{"compound": "Ru(0001), with a quarter layer of O in hcp hollows (2×2)", "system": "C atom (in C7H9; bonded to 3 C, and to Ru of the surface) of the adsorbed product of the step Ru(EtCp)2 → Ru(EtCp)* + EtCp*, coverage 0.99 per nm²", "method": "RPBE ΔSCF on r²SCAN+rVV10 geometries", "remark": "its lab check passed, but had no case like this; the product may have lower forms", "C 1s binding energy (referenced to the Fermi level, calibrated to one measured line) [eV]": 284.32}
{"compound": "amorphous SiO2 with 4.1 OH groups/nm²", "system": "C atom (in C9H24HfN3; bonded to 2 H, N and C; one of 3 alike) of the adsorbed product of the step O-H* + Hf(NEtMe)4 → O-Hf(NEtMe)3* + HNEtMe, coverage 0.69 per nm²", "method": "r²SCAN ΔSCF on r²SCAN+rVV10 geometries", "remark": "its lab check passed, but had no case like this; one small patch, and a learned potential made the glass; the surface is metastable, as it has a lower form; the product may have lower forms", "binding energy Eb of the carbon 1s level with respect to the vacuum level of the surface without adsorbates (calibrated to one measured line) [eV]": 291.13}
{"compound": "dimerized Si(100) (2×1) with a monolayer of Cl, one on each dimer atom", "system": "C atom (bonded to 2 H, N and C) of intact adsorbed BuNH2, coverage 0.85 per nm²", "method": "PBEsol ΔSCF on r²SCAN+rVV10 geometries", "binding energy Eb of the carbon 1s level with respect to the vacuum level of the surface without adsorbates (calibrated to one measured line) [eV]": 291.51}
{"compound": "Mo(110), with half a layer of O in threefold hollows (2×1)", "system": "C atom (bonded to 3 H and N; one of 2 alike) of intact adsorbed HNMe2, coverage 0.89 per nm²", "method": "RPBE ΔSCF on r²SCAN+rVV10 geometries", "remark": "its lab check passed, but had no case like this", "C 1s binding energy (referenced to the Fermi level, calibrated to one measured line) [eV]": 285.75}
{"compound": "hydroxylated monoclinic HfO2(-111), with 2.3 terminal OH and 2.3 bridging OH per nm²", "system": "C atom (bonded to 3 H and C) of intact adsorbed BuOH, coverage 0.76 per nm²", "method": "HSE06 ΔSCF on r²SCAN+rVV10 geometries", "remark": "its lab check passed, but had no case like this", "binding energy Eb of the carbon 1s level with respect to the vacuum level of the surface without adsorbates (calibrated to one measured line) [eV]": 290.29}